Computed values

A neutral Sb vacancy (site 3 of 5) in Ga4Al6P5Sb5 (P1) (40-atom cell) was studied in TM (remark: doubtful), where its total spin moment per cell equals 0.111 μ_B and its maximum local spin moment equals 0.014 μ_B.
Substitutional vanadium on the magnesium site (3-fold site) in low-pressure Mg3BN3 (substituted fraction x = 1/24) was studied in r2SCAN+rVV10 (remark: doubtful: the moment doesn't fit the electron count, so bands are partly filled on this k-mesh), where its total spin moment per cell equals 2.875 μ_B and its maximum local spin moment equals 1.883 μ_B.
Within DD-r2SCANH, Cl substituting for S (next to 2 Ba, 3 K and 1 Th) in K2BaThS4 (P2/m) (1 in 16) (remark: doubtful) is found to have a total spin moment per cell of 0.000 μ_B and a maximum local spin moment of 0.000 μ_B.
Within PBEsol+D3(BJ), a Si_As center (site 3 of 4) in In2AlPAs2 (No. 156) (substituted fraction x = 1/16) (remark: doubtful: the moment doesn't fit the electron count, so bands are partly filled on this k-mesh) is found to have a total spin moment per cell of 0.556 μ_B and a maximum local spin moment of 0.065 μ_B.
A Ru_In center in InSiTe3 (No. 162) (substituted fraction x = 1/6) was studied in GGA-PBEsol (remark: doubtful), where its total spin moment per cell equals 0.000 μ_B and its maximum local spin moment equals 0.000 μ_B.
Within r²SCAN, a V_Zn^{0} center (site 1 of 5) in Mg2Zn5S7 (No. 160) (42-site supercell) is found to have a total spin moment per cell of 2 μ_B and a maximum local spin moment of 0.367 μ_B.
A B_C center (site 2 of 2) in Rb2PtC4N4 (No. 15) (substituted fraction x = 1/16) was studied in GGA-PBEsol, where its total spin moment per cell equals 1 μ_B and its maximum local spin moment equals 0.239 μ_B.
Within LDA, a C_N center (site 2 of 8) in ordered In0.125Al0.875N (No. 6) (substituted fraction x = 1/16) (remark: doubtful) is found to have a total spin moment per cell of 0.455 μ_B and a maximum local spin moment of 0.278 μ_B.
Within BEEF-vdW, an Ir_Si center in chalcopyrite ZnSiAs2 (substituted fraction x = 1/8) (remark: doubtful: the moment doesn't fit the electron count, so bands are partly filled on this k-mesh) is found to have a total spin moment per cell of 0.776 μ_B and a maximum local spin moment of 0.288 μ_B.
Pb substituting for Al in rhombohedral LaAlO3 (R-3c) (25% Pb) was studied in r²SCAN, where its total spin moment per cell equals 1 μ_B and its maximum local spin moment equals 0.218 μ_B.
Within mTASK, an O_i^{0} center in VAl4O7 (No. 63) (24-site supercell) is found to have a total spin moment per cell of 4 μ_B and a maximum local spin moment of 2.039 μ_B.
Within GGA-PBEsol, a V_Ba^{0} center in Ba2YbTaO6 (No. 139) (30-site supercell) (remark: doubtful: the cells may be in different spin or electronic states, so their differences needn't come from the stated change) is found to have a total spin moment per cell of 5 μ_B.
As substituting for Te (site 1 of 2) in Cd5Se3Te2 (Cm) (1 in 6) was studied in LDA (remark: doubtful), where its total spin moment per cell equals 0.006 μ_B and its maximum local spin moment equals 0.001 μ_B.
Within LAK, a H_O center (3-fold site) in M-type LuTaO4 (12.5% H doping) is found to have a total spin moment per cell of 1 μ_B and a maximum local spin moment of 0.631 μ_B.
A Nb_Hf center in Cs2Ag2HfSe4 (No. 21) (substituted fraction x = 1/4) was studied in r²SCAN, where its total spin moment per cell equals 1 μ_B and its maximum local spin moment equals 0.666 μ_B.
Within LDA, Ru substituting for Ti in BaTiO3 (Amm2) (1 in 6) is found to have a total spin moment per cell of 1.999 μ_B and a maximum local spin moment of 1.253 μ_B.
Within HSE, a neutral Fe interstitial in Na2Fe2OSe2 (I4/mmm) (35-atom cell) is found to have a total spin moment per cell of 42 μ_B and a maximum local spin moment of 3.526 μ_B.
Si substituting for Bi in Ce3Pt3Bi4 (I-43d) (1 in 16) was studied in GGA-PBEsol, where its total spin moment per cell equals 0.998 μ_B and its maximum local spin moment equals 0.373 μ_B.
A Cu_i^{0} center in ZnIrF6 (No. 148) (32-site supercell) was studied in r²SCAN, where its total spin moment per cell equals 3 μ_B and its maximum local spin moment equals 0.523 μ_B.
Within PBEsol+SOC, a Si_As center in ordered Cs1.5Na1.5As (No. 166) (substituted fraction x = 1/8) (remark: doubtful: the moment doesn't fit the electron count, so bands are partly filled on this k-mesh) is found to have a total spin moment per cell of 1.237 μ_B, a maximum local spin moment of 0.211 μ_B and a magnitude of the largest atomic orbital magnetic moment of 0.015 μ_B.
Within r²SCAN, a V_O^{0} center (site 1 of 3) in SrMoGeO5 (No. 15) (32-site supercell) (remark: doubtful) is found to have a total spin moment per cell of 10 μ_B.
An In_Nb center in rhombohedral KNbO3 (substituted fraction x = 1/7) was studied in HSE (remark: doubtful), where its total spin moment per cell equals 2 μ_B.
Within GGA-PBEsol, a neutral S vacancy (next to 6 Sr) in RaSr2S3 (P-3m1) (24-atom cell) (remark: doubtful) is found to have a total spin moment per cell of 0.330 μ_B and a maximum local spin moment of 0.007 μ_B.
Within r²SCAN, a neutral O vacancy (site 3 of 3) in KVS2O8 (C2/m) (36-atom cell) is found to have a total spin moment per cell of 6 μ_B and a maximum local spin moment of 1.645 μ_B.